Computed values

inverse spinel magnesium gallate (110) surface in P4122, tetragonal / DFT (r2SCAN) / E_surf: 1.35 J m⁻²